Calculated properties

Crystal & Symmetry & Functional & Result & lab value \\
\hline
LiFePO4 & Cmcm, #63 & r2SCAN+U & VB1–VB2 splitting in the spin channel of the VBM 1.17 eV & - \\
BaSc2Pd9 & R-3m & r2SCAN & small-sphere absorption in water over the 400–700 nm range 15 μm²/μm³; small-sphere absorption in water over the 700–1350 nm range 4.3 μm²/μm³ & - \\
KBiCuBr5 & C2/c, #15 & r2SCAN+rVV10 & formation energy -0.97 eV atom⁻¹ & - \\
CaPd2As2 & P4/nmm & r2SCAN & average net Bader charge per Ca atom 1.46 e; average net Bader charge per Pd atom -0.41 e; average net Bader charge per As atom -0.32 e & - \\
TiZnAl & P-6m2, #187 & r2SCAN & small-sphere absorption in water over the 400–700 nm range 14 μm²/μm³; small-sphere absorption in water over the 700–1350 nm range 6.0 μm²/μm³ & - \\
Cs3Ge2Br4Cl3 & Imm2, #44 & HSE06 & calculated energy gap 1.75 eV & - \\
CaAc2InN & P4/mmm, #123 & r2SCAN+rVV10 & reflectance dip wavelength 400 nm; reflectance at the dip 40 % & - \\
Mg3WRh4 & P4/mmm, #123 & r2SCAN & V/N 14.6 Å3/atom & - \\
KYC8O8 & P4/mcc & r2SCAN & E above hull 336 meV per atom; atomisation energy per atom 6.10 eV atom⁻¹; density 2.63 g cm⁻³ & - \\
Li2PuF6 & P-31m, #162 & r2SCAN+U & NN Li–F separation 2.00 Å; NN Pu–F separation 2.18 Å & - \\
Na2PbNpBr8 & P2/m, #10 & r2SCAN+rVV10 & conduction-band density-of-states effective mass 21 mₑ; effective density of states in the conduction band at 300 K 2.4e+21 per cm³; separation between the lowest conduction band and the next one of the same spin 0.03 eV; effective mass (holes) 0.87 mₑ; density of states effective mass of holes 3.2 mₑ; effective valence band density of states (300 K) 1.4e+20 per cm³ & - \\
Sc8C3O3N & R-3m, #166 & r2SCAN & V/N 12.7 Å3/atom & - \\
KF & Pm-3m, #221 & HSE06 & calculated energy gap 8.91 eV & KF (NaCl structure, Fm-3m): band gap = 11.0 eV (approximate value) \\
V2AuGa & P4/nmm, #129 & r2SCAN & V/N 15.3 Å3/atom & - \\
ZnNiPtO4 & Imma, #74 & r2SCAN+U shifted to the HSE06 gap & calculated energy difference ΔE (absorption onset minus band gap) 0.95 eV; direct optical absorption onset E_onset at 10 μm⁻¹ 3.90 eV; direct absorption coefficient at 589 nm 0.00 per μm; limiting efficiency of a 0.5-micrometre-thick solar cell based on the direct absorption spectrum 2.7 % & - \\
Cs2LiCuCl4 & Fddd & r2SCAN+rVV10 & ⟨V_Bader⟩(Cs) 37.6 Å^3; ⟨V_Bader⟩(Li) 3.4 Å^3; ⟨V_Bader⟩(Cu) 14.6 Å^3; ⟨V_Bader⟩(Cl) 33.2 Å^3 & - \\